DFT results

Q: What does r²SCAN give for AlAgLa2B9 in No. 139?
A: The average volume per atom is 12.4 A^3/atom.

Q: What does derived from HSE06, and from the study of self-trapping (r2SCAN, with the carrier's self-interaction removed), with any spin-orbit correction give for TaMg2BiO6 in No. 146?
A: The calculated band gap (including any spin-orbit correction) minus the self-trapped hole level depth is 1.63 eV.